formula; space group; method; remark; formation energy referenced to the P4/nmm phases of BeSe and BeS [meV/atom]
Be2SeS; Imma; r2SCAN; doubtful: it includes the strain energy of another functional's geometry; 0.647